Simulation summary

UNi2In (space group Fm-3m), +2.4% biaxial strain in the (001) plane / DFT (LDA) / atomic volume 16.2 Å^3/atom
TiIrGe (space group P-62m) / DFT-PBEsol / atomic volume 15.0 Å^3/atom
monoclinic Ca3Bi3As2PS3 (space group Cm) / DFT-HSE06 / theoretical density 5.571 g/cm3 / mean nearest-neighbor separation 2.784 angstrom / lattice parameter along the a axis 7.138 angstrom / length of lattice vector b 12.37 angstrom / c 7.316 angstrom / β (conventional cell) 109.0 degrees
trigonal AlBN2 (space group P3m1), +1.5% equibiaxial strain in (0001), other strain components zero / DFT-PBEsol (remark: without LO-TO splitting) / highest optical phonon frequency at Γ 1006 1/cm
Mg2Cd2ZnTe5 (space group Cm) / MACE-MPA-0 (machine-learned potential) / Hill-averaged shear modulus GH 13.54 GPa / Hill Young's modulus EH 36.08 GPa / VRH Poisson's ratio 0.332 / longitudinal acoustic velocity (polycrystalline average) 3.382 km/s / isotropic aggregate VS 1.695 km/s / elastic Debye temperature θD 174.0 K
ScTiRu (space group P-62m) / DFT-HSE06 / theoretical band gap 0.00 eV
rhombohedral ordered Hf0.25Zr0.25Ti0.5N (space group R3m), pressure: 3 GPa / DFT-PBEsol / theoretical band gap 0.00 eV
fcc elemental iron, uniaxially strained by -1% along [110] / PBEsol+DMFT / largest screened d-shell local moment in the paramagnetic phase 1.804 μB / max. instantaneous d moment 2.410 μB / mass enhancement factor 4.530
tetragonal intermetallic Fe3PtNi12 (space group P4/mmm) / DFT-PBEsol / isotropic aggregate VS 3.229 km/s / elastic Debye temperature θD 484.6 K
ZnAl2GeN4 (space group Pm), on the lattice of ZnAl2SnN4 / rev-vdW-DF2 / theoretical band gap 1.12 eV
tetragonal ordered MgSe0.5S0.5 (space group P-4m2), uniaxially strained by -3% along [100] / DFT-PBEsol / average electron effective mass 0.23 m_0
tetragonal intermetallic Au8In (space group I4/mmm), uniaxially strained by -1.5% along [110] / PET-OMat-S (machine-learned potential) / atomic volume 18.3 Å^3/atom
CaPb2Te2Se (space group Immm) / AK13 / directionally averaged hole effective mass (harmonic mean) 0.230 m_0
tetragonal GeSc2Te4 (space group I-4) / PET-MAD-S 1.6 (machine-learned potential) / minimum optical phonon frequency ω_min at the Γ point (imaginary modes negative) 44.08 1/cm
monoclinic Ga3Al2N3P2 (space group Cm) / DFT-r2SCAN / atomic volume 14.2 Å^3/atom
monoclinic magnesium cadmium zinc selenide MgCd3Zn2Se6 (space group Cm), -1.5% equibiaxial strain in (001), other strain components zero / DFT-PBEsol / theoretical minimum direct energy gap 0.936 eV